Calculated properties

According to SevenNet-0 (machine-learned potential), rock-salt molybdenum mononitride has a total energy with respect to the P63mc structure of 276.6 meV/atom.
According to GGA-PBE, FeMnC2O6 [R-3] has a formation energy of -1.33 eV/atom.
At the GGA-PBE level, HfSeO5 [Pnma] shows a formation energy of -1.78 eV/atom.
At the GFN1-xTB (tight binding) level, nickel disilicide [Fm-3m] (+1.5% shear strain between [001] and [110]) (remark: without LO-TO splitting) shows a maximum zone-center phonon frequency (no LO-TO splitting) of 193 1/cm.
At the GGA-PBEsol level, CoTi [Pm-3m] shows a volumetric mass density of 6.960 g/cm3, a mean NN distance of 2.548 angstrom, a cell parameter a of 2.943 angstrom and a ⟨d⟩ from the Ti site to its 8 NNs of 2.548 angstrom. Measurements on CoTi (Pm-3m) find a = 2.988 Å (cubic).
According to rVV10, Sn2AsBr [Amm2] (at 1 GPa) has a calculated VBM–CBM gap of 0.00 eV.
According to r²SCAN, cubic strontium manganite (at 4.5 GPa) has a G_Hill of 140.4 GPa, a modulus of elasticity (Hill average) of 343.5 GPa, a C11 of 396.9 GPa, a C12 of 112.0 GPa, a C44 of 139.1 GPa and a maximum local spin moment of 2.412 μ_B. In experiments on SrMnO3 (cubic, Pm-3m) at ambient pressure, the ordered moment is 2.6 μB (for Mn, 77 K).
At the GGA-PBEsol level, CuAu-ordered GaP0.5As0.5 (-1% biaxial strain in the (001) plane) shows a calculated direct gap Eg,dir of 1.091 eV. Measurements on GaP0.5As0.5 (alloy, F-43m) find a smallest direct gap of 2.04 eV (polycrystal, 1e+17 carriers per cm³, 300 K, electroreflectance).